Crystal, Symmetry, System, Functional, Total spin moment for q = -2 [μ_B], Total spin moment for q = -4 [μ_B]
monoclinic hafnia, "P2_1/c, #14", Ba replacing Hf neighboring Sr replacing Hf, HSE06, 0, 0